{"compound": "RaFeTeO6", "space_group": "P312", "method": "r2SCAN+U", "energy above hull [meV/atom]": 12, "density [g/cm³]": 6.01, "formation energy with spin-orbit coupling [eV/atom]": -1.784}
{"compound": "Li2RuTeO6", "space_group": "Pnn2", "method": "DFT-r2SCAN", "other spins edge below the valence band top [eV]": 0.55, "other spins edge above the conduction band bottom [eV]": 1.42}
{"compound": "Ba2AlMoO6", "space_group": "I4/mmm", "method": "r2SCAN+U", "elastic constant (C11) [GPa]": 331, "elastic constant (C12) [GPa]": 69.8, "elastic constant (C13) [GPa]": 121, "elastic constant (C33) [GPa]": 255, "elastic constant (C44) [GPa]": 107, "elastic constant (C66) [GPa]": 70.9}
{"compound": "AgCu3F6", "space_group": "C2/m", "method": "r2SCAN+U", "mean Bader basin volume (Ag) [Å³]": 18.1, "mean Bader basin volume (Cu) [Å³]": 10.7, "mean Bader basin volume (F) [Å³]": 12.3}
{"compound": "La2MgAg3", "space_group": "P-3m1", "method": "DFT-r2SCAN", "states at the Fermi level [per eV per atom]": 0.76}
{"compound": "Mg6IrPt2", "space_group": "P-3m1", "method": "DFT-r2SCAN", "width of hyperbolic range [eV]": 0.00, "mean interband ε2 from 800 to 2500 nm": 41}
{"compound": "Sr8Mn3N9", "space_group": "P2_1/c", "method": "DFT-r2SCAN", "largest spin moment within a sphere [μB]": 1.49, "best other order less best altermagnet [meV per magnetic atom]": -1.5}
{"compound": "LaCrUO6", "space_group": "P-31c", "method": "r2SCAN+U shifted to the HSE06 gap", "refractive index at 589 nm (across c)": 2.18, "refractive index at 589 nm (along c)": 2.04}
{"compound": "Cs3CdI5", "space_group": "Pnma", "method": "r2SCAN+rVV10", "energy above hull [meV/atom]": 0.0, "cohesive energy [eV/atom]": 2.67, "density [g/cm³]": 4.42, "formation energy with spin-orbit coupling [eV/atom]": -1.439}
{"compound": "La6Mg5In", "space_group": "Cmmm", "method": "DFT-r2SCAN", "nearest neighbours (La–Mg) [Å]": 3.40, "nearest neighbours (La–In) [Å]": 3.42}
{"compound": "Cs5PtO2Se", "space_group": "P4/mmm", "method": "r2SCAN+rVV10", "electrons per atom (filled shells, Se 4p)": 5.3, "band centre from the valence band top (filled shells, Se 4p) [eV]": -1.82}
{"compound": "CaLaCo", "space_group": "C2/m", "method": "r2SCAN+rVV10", "mean Bader charge (Ca) [e]": 1.03, "mean Bader charge (La) [e]": 0.32, "mean Bader charge (Co) [e]": -1.27}